DFT-r2SCAN run on tetragonal NdPt₂Ge₂ in P4/nmm, #129 finished: interband ε2 (0.5 eV) = 55, interband ε2 (0.75 eV) = 44, interband ε2 (1 eV) = 32, interband ε2 (1.25 eV) = 24, interband ε2 (1.5 eV) = 19, interband ε2 (2 eV) = 12
DFT-r2SCAN run on Zn2GaAl3 in P63/mmc finished: width of hyperbolic range = 0.00 eV, mean interband ε2 from 800 to 2500 nm = 141
r²SCAN+U run on monoclinic Ba₃ZnW₂O₉ in C2, #5 finished: largest spin moment within a sphere = 0.39 μB, best other order less best altermagnet = -28 meV per magnetic atom
DFT-r2SCAN run on tetragonal CrFe₂Co in P4/mmm, #123 finished: magnetisation = 0.70 T, spin polarisation at Fermi level = -89 %
DFT-r2SCAN run on orthorhombic La₅Cu₆O₄S₇ in Imma, #74 finished: electrons per atom (filled shells, O 2p) = 4.7, band centre from the Fermi level (filled shells, O 2p) = -3.49 eV, electrons per atom (filled shells, S 3p) = 4.8, band centre from the Fermi level (filled shells, S 3p) = -3.59 eV
DFT-r2SCAN run on orthorhombic Sc₂Pt₄InGe in Amm2, #38 finished: interband ε2 (3 eV) = 13, interband ε2 (5 eV) = 11
r²SCAN+rVV10 run on rhombohedral TiSb₃S₈ in R3̄m, #166 (remark: metallic, and in good metals electrons carry most of the heat) finished: bulk over shear modulus = 1.62, longitudinal sound speed = 4.06 km/s, transverse sound speed = 2.36 km/s, mean sound speed = 2.62 km/s, Debye temperature = 275 K, minimum lattice thermal conductivity = 0.61 W/(m K)
DFT-r2SCAN run on hexagonal Hf₂RhAl₃ in P6₃/mmc, #194 finished: plasma frequency = 3.24 eV, rms Fermi velocity = 3.28 ×10⁵ m/s, resistivity times mean free path = 17.7 ×10⁻¹⁶ Ω m², lowest plasma frequency = 2.40 eV, highest plasma frequency = 4.46 eV, resistivity times mean free path along best axis = 10.4 ×10⁻¹⁶ Ω m²
r²SCAN shifted to the HSE06 gap run on orthorhombic Ca₃(BO₃)₂ in Pnnm, #58 finished: refractive index at 589 nm (along a) = 1.69, refractive index at 589 nm (along b) = 1.68, refractive index at 589 nm (along c) = 1.69
DFT-r2SCAN run on tetragonal Sc₂TaRh₅B₂ in P4/mbm, #127 finished: interband ε2 (3 eV) = 19, interband ε2 (5 eV) = 15
r²SCAN+U run on triclinic NiGa(BO₃)₂ in P1̄, #2 finished: shear modulus = 104 GPa, Young's modulus = 261 GPa, Poisson ratio = 0.26, density = 4.81 g/cm³, hydrostatic bulk modulus = 173 GPa, universal anisotropy index = 0.52
DFT-r2SCAN run on rhombohedral ordered MgIn₀.₅Al₀.₅ in R3̄m, #166 finished: formation energy = 0.00 eV per atom
DFT-r2SCAN run on orthorhombic BaAg₂In₅ in Immm, #71 finished: width of hyperbolic range = 0.00 eV, mean interband ε2 from 800 to 2500 nm = 52
DFT-r2SCAN run on La2Au4GaGe3 in P-4m2 finished: colour CIELAB (L*) = 78, colour CIELAB (a*) = -2, colour CIELAB (b*) = 3, colour CIELAB (C*) = 4
r²SCAN+rVV10 run on monoclinic C₂₀H₁₀F₂N₂O₂ in P2₁/c, #14 finished: field gradient Vzz (O) = -15.4 ×10²¹ V/m², field gradient's asymmetry (O) = 0.20, quadrupole coupling size (O) = 9.55 MHz, highest NQR line (O) = 2.84 MHz, field gradient Vzz (N) = -6.44 ×10²¹ V/m², field gradient's asymmetry (N) = 0.49
DFT-r2SCAN run on Ca2La3Ge3 in P63/mcm finished: log moment slope with log volume = 0.02, hydrostatic bulk modulus = 49.7 GPa
r²SCAN+U run on Cs2NpBr4Cl2 in C2/m finished: nearest neighbours (Np–Cl) = 2.60 Å, nearest neighbours (Np–Br) = 2.78 Å, nearest neighbours (Cs–Cl) = 3.80 Å
DFT-r2SCAN run on monoclinic RbNb(AsO₄)₂ in C2/m, #12 finished: volume = 16.8 Å³ per atom
r²SCAN+rVV10 run on trigonal BaCd₂SbAs in P3m1, #156 finished: reflectance (450 nm) = 41 %, reflectance (550 nm) = 44 %, reflectance (633 nm) = 42 %, reflectance (650 nm) = 41 %
DFT-HSE06 run on thortveitite-type Mn₂V₂O₇ finished: computed least direct gap = 2.18 eV [expt.: Mn2V2O7 (phase not stated): smallest direct gap = 1.75 eV (film, optical direct transition)]
DFT-r2SCAN run on tetragonal SrCuAsF in P4/nmm, #129 finished: elastic constant (C11) = 132 GPa, elastic constant (C12) = 33.4 GPa, elastic constant (C13) = 51.7 GPa, elastic constant (C33) = 80.1 GPa, elastic constant (C44) = 42.2 GPa, elastic constant (C66) = 29.1 GPa
DFT-r2SCAN run on monoclinic Ba₃Zn₂Sn₂ in C2/m, #12 finished: field gradient Vzz (Zn) = 10.0 ×10²¹ V/m², field gradient's asymmetry (Zn) = 0.26, quadrupole coupling size (Zn) = 29.5 MHz, highest NQR line (Zn) = 8.75 MHz, field gradient Vzz (Sn) = 18.7 ×10²¹ V/m², field gradient's asymmetry (Sn) = 0.53
DFT-r2SCAN run on orthorhombic Li₂Ca₇TlN₂ in Cmmm, #65 finished: states at the Fermi level per eV per atom of its element (Ca 3d) = 0.39, states at the Fermi level per eV per atom of its element (Tl 6s) = 0.017, states at the Fermi level per eV per atom of its element (Tl 6p) = 1.15, states at the Fermi level per eV per atom of its element (N 2p) = 0.072
DFT-r2SCAN run on tetragonal CrFeNi₆ in P4/mmm, #123 finished: bulk modulus = 195 GPa